Computed values

Mg-La-Au-Ga compound MgLa$_2$Au$_3$Ga$_4$ in P-4m2, point defect Mg$_{\mathrm{i}}$[0], 30 atoms per supercell, pure elements as reference by BEEF-vdW (remark: doubtful: it includes the strain energy of another functional's geometry) -> formation energy 2.38 eV
Sr$_2$TlSbO$_6$ in R-3, point defect H$_{\mathrm{i}}$[0], 30 atoms per supercell, pure elements as reference by r²SCAN -> formation energy 0.18 eV